First-principles data

Compound  Space group  Case  Functional  Remark  Highest-frequency Γ mode without LO–TO splitting [cm⁻¹]
VTiSi  No. 129  [100] axis strained uniaxially by +2%  MACE-MPA-0 (machine-learned potential)  without LO-TO splitting  373
MgCaRb$_2$F$_6$  No. 225  under an applied pressure of 3 GPa  DFT-LDA  without LO-TO splitting  540
AlBN$_2$  No. 115  -  DFT (PBEsol)  without LO-TO splitting  1063
CSe  No. 62  under an applied pressure of 1 GPa  rVV10  without LO-TO splitting  984